First-principles data

With DFT (PBEsol), we obtain for PrAgO3 (R-3c) a ρ of 7.549 g/cm^3, a mean nearest-neighbour (NN) spacing of 2.153 Å, a lattice constant a of 5.856 Å, a unit-cell edge length c of 13.19 Å and an avg. NN distance at the Ag site (6 neighbors) of 2.161 Å.

With HLE16, we obtain for Ga2SiSe (I-42d, no. 122) (under +4.5% shear between [100] and [001]) a theoretical minimum vertical band gap of 1.244 eV.